First-principles data

| crystal | case | theory | remark | result |
|---|---|---|---|---|
| the reaction N(CH3)2* → CH3NCH2* + H* on Cu(111) | - | r²SCAN+rVV10//rev-vdW-DF2 | not checked against measurements | reaction energy (each species adsorbed separately) 0.20 eV |
| amorphous Si2N2O with 1.7 NH2, 3.4 OH and 3.4 NH per nm² | etch step (*NH)2(*O)SiF + HF(g) + H2O(g) → (*NH)2SiF2 + *OH + H2O(g) (HF breaking the Si-O back bond, with H2O as the proton's relay), at the Si that starts bonded to F at 1.59, O at 1.64, N at 1.69 and N at 1.71 Å, whose 1.64 Å bond breaks, 1.18 nm² cell | RPBE//r²SCAN+rVV10 | not checked against measurements; its edge-sharing tetrahedra may be unusually reactive; one patch of a glass that a learned potential made; one site of one small amorphous model; the surface is metastable, as it has a lower form | reaction energy (from the separated reactants to the separated products) -0.52 eV; reaction energy (from the separated reactants to the adsorbed products, before desorption) -0.60 eV; desorption energy of the gaseous product 0.08 eV |